formula	case	theory	remark	result
rock salt Al0.83Sc0.17N with Lu on 12.5% of the cation sites	stress-free, one quasi-random Al34Sc8Lu6N48 cell	GGA-PBEsol	the same calculation in r2SCAN+rVV10 missed its lab check	energy relative to the wurtzite phase 114.4 meV per formula unit
amorphous In-Ga-Zn oxide (In:Ga:Zn = 4:2:3)	O atom (bonded to 1 In and 3 Zn; 2.67 Å from the defect) at an O vacancy holding one H (charge -1; as H on metal; the missing O was bonded to 3 In; nearest metals In at 1.4 Å, In at 2.1 Å, In at 2.3 Å, Zn at 2.9 Å and Zn at 3.3 Å)	LAK on r²SCAN geometries	such values missed their lab check; a learned potential made the glass; it may ionize in a larger cell; metals trap two of the electrons, and in HSE06 such forms are almost never as stable as charge +1	quadrupole coupling C_Q of ¹⁷O -1.07 MHz